Calculated properties

1. a-InGaZnO4 at a low density of 4.75 g/cm³, O atom (bonded to 2 In, 1 Ga and 1 Zn at 1.87 to 2.24 Å), defect-free, quenched sample 8: HSE06 on r²SCAN geometries (remark: such values missed their lab check; a learned potential made the glass; the sign means little, as η is near 1) quadrupole coupling C_Q of ¹⁷O -2.79 MHz